Cr-doped Σ11 (113)[1-10] symmetric tilt grain boundary in fcc Rh, one solute atom per 0.84 nm²
functional: PBEsol
remark: only its sign in r2SCAN was checked against measurements
Rice-Wang change in the work of separation per solute atom (negative if embrittling) (solute at its most stable site on either fracture surface): -0.08 eV

bare monoclinic ZrO2(001), ordered monolayer of the carboxylic acid C19H38O2 (R-COOH → RCOO* + H*, R = octadecyl, H* on a surface anion)
functional: optB88-vdW on rev-vdW-DF2 geometries
remark: not checked against measurements; the surface may rebuild to a lower form; a small difference, which magnifies errors; at one density or more, includes a rearrangement of the surface
reaction energy per added molecule (on going from 2.48 to 3.73 per nm², negative if favourable): -4.5 eV

amorphous In-Ga-Zn oxide (In:Ga:Zn = 3:2:1), In atom (bonded to 6 O; 3.12 Å from the defect) at interstitial H (charge +1; as a hydroxyl; nearest metals In at 2.4 Å, In at 2.6 Å, Ga at 3.0 Å, In at 3.1 Å and In at 3.3 Å)
functional: HSE06 on r2SCAN geometries
remark: such values missed their lab check, which had only other elements; a learned potential made the glass
quadrupole coupling C_Q of ¹¹⁵In: 159 MHz

regular Si-O bond near the HfSiO4/Si(001) interface, 0.1 Å into the Si from interface 1, the upper (001) face of Si against HfSiO4, total charge 0, reaction: Si-O + H2 → Si-H + H-O
functional: HISS + transition-state theory with a kT/h prefactor
remark: one path at one site in one model; not checked against measurements
log10 of the zero-point-corrected forward rate per second (at 125 °C): -15.0
log10 of the zero-point-corrected forward rate per second (at 400 °C): -3.3
log10 of the zero-point-corrected reverse rate per second (at 125 °C): -0.4
log10 of the zero-point-corrected reverse rate per second (at 400 °C): 5.2